Crystal & Space group & System & Theory & Surface energy γ [J/m^2] \\
\hline
S & #65 & (001) facet, 10.3 Å film & DFT-PBE & -0.05 \\
Cd3SeS2 & #44 & (100) facet, 10.4 Å film & DFT (r2SCAN) & 0.43 \\